Within r2SCAN, an O atom (bonded to 2 In and 2 Ga; 2.61 Å from the defect) at interstitial H (charge -1; as H on metal; nearest metals In at 1.8 Å, Ga at 2.5 Å, Zn at 2.7 Å, In at 3.0 Å and Ga at 3.1 Å) in amorphous InGaZnO_x (In/Ga/Zn molar ratio 3/2/1) (remark: such values missed their lab check; a learned potential made the glass; usually not the lowest form at this charge; the sign means little, as η is near 1) is found to have a ¹⁷O quadrupolar coupling constant C_Q of 2.62 MHz and a quadrupole asymmetry parameter η of 0.94.

Within r2SCAN, an O atom (bonded to 2 Ga and 1 Zn; 3.55 Å from the defect) at interstitial H (charge -1; as a hydroxyl; nearest metals Zn at 2.3 Å, Ga at 2.4 Å, Ga at 2.5 Å, Ga at 2.7 Å and Ga at 2.8 Å) in amorphous Ga-Zn oxide (Ga:Zn = 2:1) (remark: such values missed their lab check; a learned potential made the glass; metals trap two of the electrons; includes a lasting rearrangement of the glass) is found to have a ¹⁷O quadrupolar coupling constant C_Q of 3.77 MHz and a quadrupole asymmetry parameter η of 0.29.

Within LAK on r2SCAN geometries, an O atom (bonded to 2 In and 2 Ga at 1.94 to 2.33 Å) in amorphous InGaZnO_x (In/Ga/Zn molar ratio 2/3/1) (undefected host, quenched structure no. 4) (remark: such values missed their lab check; a learned potential made the glass) is found to have a ¹⁷O quadrupolar coupling constant C_Q of 2.18 MHz.

An O atom (bonded to 3 Ga; 3.02 Å from the defect) at an O vacancy (charge 0; the missing O was bonded to 3 Ga; nearest metals Ga at 1.5 Å, Ga at 1.8 Å, Ga at 2.4 Å, Ga at 2.9 Å and In at 3.6 Å) in amorphous In-Ga mixed oxide with a molar In-to-Ga ratio of 1:5 was studied in LAK on r2SCAN geometries (remark: such values missed their lab check; a learned potential made the glass), where its ¹⁷O quadrupolar coupling constant C_Q equals 4.45 MHz.